Computed values

formula	symmetry	theory	remark	result
copper iron fluoride CuFeF6	Fm-3m	HSE	-	ε∞ 3.52; n 1.87; birefringence 0.000; sub-gap reflectivity R 0.093; electronic polarizability αe 11.8 Å³ per formula unit
C4H8Cl3MnN	Cmc21	r2SCAN+rVV10 and HSE06	has imaginary modes	ε∞ 2.77; n 1.66; birefringence 0.122; sub-gap reflectivity R 0.062; electronic polarizability αe 17.6 Å³ per formula unit; highest polar longitudinal optical phonon frequency 3390 1/cm